Computed values

1. BiAsTeS2 [#14]: DFT-HSE06 calculated band gap Eg 1.75 eV
2. CsLuInF7 [#38]: DFT-HSE06 calculated band gap Eg 6.97 eV
3. AgSH [Fdd2]: DFT-HSE06 calculated band gap Eg 3.02 eV
4. BaIn2O2S2 [#187]: DFT-HSE06 calculated band gap Eg 3.06 eV
5. Bi2Ni5O12 [#12]: DFT-HSE06 calculated band gap Eg 1.51 eV
6. RbLuHf2O6 [P-3m1]: DFT-HSE06 calculated band gap Eg 5.36 eV
7. chalcopyrite-type zinc germanium phosphide: HSEsol calculated band gap Eg 1.80 eV [experiment: band gap 2.2 eV (chalcopyrite, 0 K, direct)]
8. rubidium perchlorate (RbClO4) [#141]: DFT-r2SCAN calculated band gap Eg 6.43 eV
9. OsSb2Te [#5]: r²SCAN+rVV10 calculated band gap Eg 0.11 eV
10. Lu12Ni2Pb3 [#139]: DFT-r2SCAN calculated band gap Eg 0.00 eV
11. Sr2Au3Cd14 [R-3m]: DFT-r2SCAN calculated band gap Eg 0.00 eV
12. BaSrSn [#62]: DFT-HSE06 calculated band gap Eg 0.46 eV